Calculated properties

NbMoS₃Se (space group P3m1), +2.4% biaxial strain in the (0001) plane
functional: PBE+D3(BJ)
mean density of states in a window of roughly ±0.2 eV centred on EF: 0.470 states/eV per atom
strain energy per atom: 14.86 meV per atom
mean biaxial stress (tension positive): 5.383 GPa

CoCu₂Sn (space group P4/mmm)
functional: DFT-PBE
mean density of states in a window of roughly ±0.2 eV centred on EF: 0.661 states/eV per atom
Fermi velocity averaged over the Fermi surface: 3.709 10⁵ m/s
DOS spin polarization near EF: 9.07 %
max. atomic spin moment ms: 0.347 Bohr magnetons